{"compound": "SrTlAs", "space_group": "Pnma", "method": "derived from perturbation theory for the dielectric response (r²SCAN)", "greatest of the three principal refractive indices": 3.82, "average Born effective charge of Tl [e]": 1.09}
{"compound": "orthorhombic BiSBr", "space_group": "Pnma", "method": "derived from perturbation theory for the dielectric response (r²SCAN)", "greatest of the three principal refractive indices": 2.94, "average Born effective charge of Bi [e]": 4.98}
{"compound": "tetragonal KTlTe2", "space_group": "I4/mcm", "method": "derived from perturbation theory for the dielectric response (r²SCAN)", "greatest of the three principal refractive indices": 3.68, "average Born effective charge of Tl [e]": 3.37}
{"compound": "orthorhombic MoO3·H2O", "space_group": "Cmc2_1", "method": "derived from perturbation theory for the dielectric response (r²SCAN)", "greatest of the three principal refractive indices": 2.34, "max. principal BEC of Mo [e]": 10.34}
{"compound": "monoclinic RbZrCl5", "space_group": "C2/m", "method": "derived from perturbation theory for the dielectric response (r²SCAN)", "greatest of the three principal refractive indices": 1.80, "max. principal BEC of Zr [e]": 5.43}
{"compound": "ZrO(OH)2·6H2O", "space_group": "P2/m", "method": "derived from perturbation theory for the dielectric response (r²SCAN)", "greatest of the three principal refractive indices": 1.68, "max. principal BEC of Zr [e]": 7.89}
{"compound": "K2Ni3Te4", "space_group": "Fmmm", "method": "derived from perturbation theory for the dielectric response (r²SCAN)", "greatest of the three principal refractive indices": 3.31, "average Born effective charge of Ni [e]": -0.22}
{"compound": "PdSeS", "space_group": "P212121", "method": "derived from perturbation theory for the dielectric response (r²SCAN)", "greatest of the three principal refractive indices": 4.03, "average Born effective charge of Pd [e]": -0.54}
{"compound": "rhombohedral Cs3Sc2Cl9", "space_group": "R-3c", "method": "derived from perturbation theory for the dielectric response (r²SCAN)", "greatest of the three principal refractive indices": 1.72, "max. principal BEC of Sc [e]": 3.39}
{"compound": "orthorhombic CaPbCu2Te3", "space_group": "Pnma", "method": "derived from perturbation theory for the dielectric response (r²SCAN)", "greatest of the three principal refractive indices": 3.69, "average Born effective charge of Pb [e]": 4.72}
{"compound": "orthorhombic ScTeCl", "space_group": "Cmcm", "method": "derived from perturbation theory for the dielectric response (r²SCAN)", "greatest of the three principal refractive indices": 3.06, "max. principal BEC of Sc [e]": 5.15}
{"compound": "orthorhombic MoO3", "space_group": "Cmcm", "method": "derived from perturbation theory for the dielectric response (r²SCAN)", "greatest of the three principal refractive indices": 2.56, "max. principal BEC of Mo [e]": 10.46}